Calculated properties

Compound & Symmetry & Method & Remark & ΔEf [eV/atom] \\
\hline
Pt5Cu & P4/mmm & HSE06 & - & -0.07 \\
Ge2H6O2S & Cmcm & r2SCAN+D3(BJ) & - & -0.19 \\
TiNbSn2S8 & #10 & LDA & doubtful: it includes the strain energy of another functional's geometry & -0.93 \\
FeAu4PdSb & P4/mmm & PBEsol & not the ground state & 0.06 \\